{"compound": "beta-Ga2O3", "space_group": "C2/m", "system": "K on Ga's site, on the Ga site with 6 O neighbours at a mean 2.00 Å, net spin 1 μB at charge +1 and 0 μB at charge 0", "method": "HSE06", "remark": "the same atoms are lower as another defect; the carrier changes its orbital on the way; the host also self-traps holes; such barriers missed their lab check, and real ones can be far lower", "Marcus hole-capture barrier, q = 0 [eV]": 0.00}
{"compound": "gas-phase silylation YCp3 + SiH4 → Y(SiH3)Cp2 + CpH", "method": "transition-state theory with Eckart tunneling on r2SCAN-D4//ωB97X-D3(BJ)", "remark": "not checked against measurements", "log10 of the bimolecular rate constant in cm³/(molecule·s) at 100 °C (high-pressure limit)": -28.3, "log10 of the bimolecular rate constant in cm³/(molecule·s) at 200 °C (high-pressure limit)": -24.3, "log10 of the bimolecular rate constant in cm³/(molecule·s) at 300 °C (high-pressure limit)": -22.2, "log10 of the bimolecular rate constant in cm³/(molecule·s) at 400 °C (high-pressure limit)": -20.8}
{"compound": "Si3N4 on polar GaN surfaces", "system": "Si atom (bonded to 2 N at 1.64 to 1.66 Å and 1 Si at 2.26 Å; 1.7 Å from the defect's centre; 4.6 Å into the amorphous Si3N4 from the interface at the Ga face (0001) of GaN) at an N vacancy (charge +1; 5.1 Å into the amorphous Si3N4 from the interface at the Ga face (0001) of GaN) in a stack", "method": "PBEsol ΔSCF on HSE06 geometries", "remark": "atoms' shifts narrowly missed their lab check; one small model of the interface; includes a wider rearrangement of the stack; atoms move off their sites; a lower structure may be missing; the frozen core made Si's shifts 12% too large in test molecules", "Si 2p chemical shift relative to the same atom in the absence of the defect [eV]": -0.13, "initial-state contribution to the Si 2p core-level shift relative to the same atom without the defect [eV]": 0.42, "contribution of final-state screening to the silicon 2p XPS shift compared with the same atom without the defect [eV]": -0.55}
{"compound": "bixbyite In2O3", "space_group": "Ia-3, #206", "system": "defect pair of an In monovacancy and a Hf atom occupying an In lattice site, charge -1, spin 1/2, on the In site with 6 O at a mean 2.18 Å and the In site with 6 O at a mean 2.19 Å, about C1 symmetry, nucleus: O with 4 In at 2.16 to 2.22 Å, 2.66 Å from the atom with the most spin", "method": "PBEsol on HSE06 geometries", "remark": "this charge is never the stable one; the sign means little, as η is near 1", "¹⁷O quadrupole coupling constant [MHz]": -1.29}
{"compound": "Al2O3(1-102) (α phase, clean surface)", "system": "surface O atom (bonded to H and 3 Al; donating an H bond to Br; 0.1 Å above the adsorbate-free surface's top heavy atom) beside reacted HBr (split into Br (on Al) and H (on O)), coverage 0.82 × 10¹⁴ cm⁻²", "method": "PBEsol ΔSCF on r2SCAN+rVV10 geometries", "remark": "its lab check passed, but had no case like this; other products may be lower", "EB(O 1s) (adsorbate-free surface E_vac = 0, calibrated to one experimental line) [eV]": 537.70, "O 1s binding energy shift relative to the substrate peak [eV]": 1.58}
{"compound": "gas-phase insertion pathway from Ga(CH3)3 + GeH2 to Ga(GeH2CH3)(CH3)2", "method": "ωB97M-V//ωB97X-D3(BJ)", "heat of reaction ΔH at 298 K [kJ mol⁻¹]": -177.4, "reaction free energy ΔG at 100 °C and 1 bar [kJ mol⁻¹]": -123.7, "reaction free energy ΔG at 200 °C and 1 bar [kJ mol⁻¹]": -108.9, "reaction free energy ΔG at 300 °C and 1 bar [kJ mol⁻¹]": -94.1, "reaction free energy ΔG at 400 °C and 1 bar [kJ mol⁻¹]": -79.5}
{"compound": "product complex of PtF6 + CH3C(O)OH → Pt(CH3C(O)O)F5 + HF (gas-phase protolysis)", "system": "in the S = 1 spin state", "method": "ωB97X-D3(BJ)", "S_rel (298 K, 1 bar, separated reactants as zero) [J/(mol K)]": -129.5, "total Hirshfeld charge of the reactant 1 fragment [e]": -0.43, "net spin population (α − β) on the first reactant moiety": 1.07}
{"compound": "ZrSi2", "space_group": "Cmcm, #63", "system": "free-standing (010) nanofilm (thickness 4.71 nm), 31 atomic layers thick, terminated on each side by Si 2.14 Å above the next Zr plane before relaxation, current in the [100] direction at 300 K", "method": "PBEsol on rescaled r2SCAN geometries", "remark": "not checked against measurements", "G_ball/W (ΔEF = -0.2 eV) [G₀/nm]": 19.3, "G_ball/W (ΔEF = -0.1 eV) [G₀/nm]": 19.1, "G_ball/W (ΔEF = +0.1 eV) [G₀/nm]": 21.1, "G_ball/W (ΔEF = +0.2 eV) [G₀/nm]": 24.1}